Computed values

Q: What does r2SCAN+rVV10//rev-vdW-DF2 give for CH3C(C)C(C)CH(a) → CH2C(C)C(C)CH(a) + H(a) on the Ru(10-11) facet (remark: the same calculation in rev-vdW-DF2 missed its lab check)?
A: The activation barrier from the adsorbed reactant is 0.52 eV.

Task: estimate the optB88-vdW//rev-vdW-DF2 result for CH3CH2CH2CH3(a) → CH3CH2CH2CH2(a) + H(a) on the Mo(110) facet (remark: the same calculation in rev-vdW-DF2 missed its lab check).
Answer: activation barrier from the adsorbed reactant 0.83 eV and energy of the transition state relative to the gas-phase reactant 0.27 eV

Q: What does r2SCAN+rVV10//rev-vdW-DF2 give for CH3NC(CH3)NCH2* → CH3NC(CH3)NCH* + H* on Al/Co-terminated CoAl(110) (remark: the same calculation in rev-vdW-DF2 missed its lab check; the slab's lower magnetic state isn't used)?
A: The activation barrier from the adsorbed reactant is 0.19 eV and the energy of the transition state relative to the gas-phase reactant is -3.18 eV.

Q: What does optB88-vdW//rev-vdW-DF2 give for the reaction HCHO* → HCO* + H* on Ir(211) (remark: the same calculation in rev-vdW-DF2 missed its lab check)?
A: The activation barrier from the adsorbed reactant is 0.21 eV and the energy of the transition state relative to the gas-phase reactant is -1.54 eV.

Q: What does RPBE//rev-vdW-DF2 give for the decomposition CH2CNH* → CH2CN* + H* over Ni-terminated δ-Ni2Si(100), indexed with b < a < c?
A: The activation barrier from the adsorbed reactant is 1.06 eV and the energy of the transition state relative to the gas-phase reactant is -0.16 eV.

Q: What does r2SCAN+rVV10//rev-vdW-DF2 give for the reaction Cu(hfac)2* → Cu(hfac)* + hfac* on Al-terminated θ-CuAl2(001) (hfac: hexafluoroacetylacetonate) (remark: the same calculation in rev-vdW-DF2 missed its lab check; it probably has a faster way to split)?
A: The activation barrier from the adsorbed reactant is 0.54 eV and the energy of the transition state relative to the gas-phase reactant is -5.96 eV.

Task: estimate the r2SCAN+rVV10//rev-vdW-DF2 result for Ta(NH2)(HF)F* decomposition to Ta(NH2)F* and HF* over the N-terminated (10-11) facet of epsilon-TaN (remark: the same calculation in rev-vdW-DF2 missed its lab check; freeing the products takes more than this barrier; a reactant or product has no intact minimum).
Answer: activation barrier from the adsorbed reactant 0.10 eV

Task: estimate the rev-vdW-DF2 result for CH2OH* → HCHO* + H* on N/Ti-terminated TiN(100) (remark: this method missed its lab check).
Answer: activation barrier from the adsorbed reactant 0.64 eV

Q: What does RPBE//rev-vdW-DF2 give for CH3O* → HCHO* + H* on Al/Ni-terminated NiAl(110)?
A: The activation barrier from the adsorbed reactant is 1.38 eV.

Q: What does rev-vdW-DF2 give for the reaction EtCpH* → (EtCp)* + H* on Si-terminated CoSi2(111) (EtCpH: 1-ethylcyclopentadiene) (remark: this method missed its lab check)?
A: The activation barrier from the adsorbed reactant is 0.82 eV and the energy of the transition state relative to the gas-phase reactant is -0.36 eV.

Q: What does rev-vdW-DF2 give for splitting of chemisorbed SiCl2I into adsorbed SiCl2 and an iodine adatom on Si-terminated NiSi2(111) (remark: this method missed its lab check)?
A: The activation barrier from the adsorbed reactant is 0.71 eV.

Task: estimate the optB88-vdW//rev-vdW-DF2 result for the splitting of SiClOCH(CH3)2* into CH3CH(CH3)O* and SiCl* on the C54-TiSi2(111) surface with silicon as the outermost layer (remark: the same calculation in rev-vdW-DF2 missed its lab check).
Answer: activation barrier from the adsorbed reactant 0.71 eV

Q: What does RPBE//rev-vdW-DF2 give for the surface reaction (CH3)2NNH2_ads → N(CH3)2_ads + NH2_ads over Cu(111) (remark: the reactant is unbound in this method, so this means little)?
A: The activation barrier from the adsorbed reactant is 0.84 eV.

Task: estimate the rev-vdW-DF2 result for CH3CHCHCH2(a) → CH2CHCHCH2(a) + H(a) on the Rh(111) facet (remark: this method missed its lab check).
Answer: activation barrier from the adsorbed reactant 0.53 eV

Task: estimate the optB88-vdW//rev-vdW-DF2 result for the reaction Ru(tmm)* → Ru(CH2C(CH)CH2)* + H* on Ru/Si-terminated CsCl-type RuSi(110) (tmm: trimethylenemethane) (remark: the same calculation in rev-vdW-DF2 missed its lab check).
Answer: activation barrier from the adsorbed reactant 1.20 eV

Task: estimate the rev-vdW-DF2 result for Al(C2H5)Cl* → Al(C2H5)* + Cl* on Al/Ir-terminated IrAl(110) (remark: this method missed its lab check).
Answer: activation barrier from the adsorbed reactant 0.19 eV

Task: estimate the optB88-vdW//rev-vdW-DF2 result for SiH3I* → SiH2I* + H* on Si-terminated TiSi(210) (b < c < a) (remark: the same calculation in rev-vdW-DF2 missed its lab check; it probably has a faster way to split).
Answer: activation barrier from the adsorbed reactant 0.19 eV and energy of the transition state relative to the gas-phase reactant -1.49 eV

Task: estimate the optB88-vdW//rev-vdW-DF2 result for the reaction Sc(MeCp)2* → Sc(cyclo[C(CH2)CHCHCHCH])(MeCp)* + H* on Al/Sc-terminated Al3Sc(111) (remark: the same calculation in rev-vdW-DF2 missed its lab check).
Answer: activation barrier from the adsorbed reactant 1.23 eV

Task: estimate the r2SCAN+rVV10//rev-vdW-DF2 result for the reaction C2H5* → C2H4* + H* on W(110) (remark: the same calculation in rev-vdW-DF2 missed its lab check).
Answer: activation barrier from the adsorbed reactant 0.26 eV

Q: What does r2SCAN+rVV10//rev-vdW-DF2 give for the elementary step Mo(NH3)Cl4* → Mo(NH3)Cl3* + Cl* on β-Mo2N(001) (Mo/N termination) (remark: the same calculation in rev-vdW-DF2 missed its lab check; may include the slab's own magnetism)?
A: The activation barrier from the adsorbed reactant is 0.64 eV.

Task: estimate the optB88-vdW//rev-vdW-DF2 result for the reaction CH3N(CH2)CH3* → N(CH3)2* + CH2* on Al-terminated Al3Ta(110) (remark: the same calculation in rev-vdW-DF2 missed its lab check).
Answer: activation barrier from the adsorbed reactant 1.54 eV

Task: estimate the RPBE//rev-vdW-DF2 result for SiH3I* → SiH2I* + H* on Ni/Si-terminated NiSi(111) (remark: DFT didn't follow the whole path; the reactant is unbound in this method, so this means little).
Answer: activation barrier from the adsorbed reactant 0.31 eV

Q: What does optB88-vdW//rev-vdW-DF2 give for the reaction CH2NH2* → CH2* + NH2* on Si-terminated tetragonal MoSi2(112) (remark: the same calculation in rev-vdW-DF2 missed its lab check)?
A: The activation barrier from the adsorbed reactant is 1.00 eV.

Q: What does r2SCAN+rVV10//rev-vdW-DF2 give for the reaction CH3CH(CH2)OH* → CH3C(CH2)OH* + H* on Co(0001) (remark: the same calculation in rev-vdW-DF2 missed its lab check)?
A: The activation barrier from the adsorbed reactant is 0.22 eV.